Computed values

Task: estimate the r²SCAN result for MnGa<sub>2</sub> [P4/mmm].
Answer: bulk modulus 92 GPa

Task: estimate the PBEsol result for Ba<sub>2</sub>Zr<sub>2</sub>O<sub>5</sub> [P4/mmm].
Answer: bulk modulus 118 GPa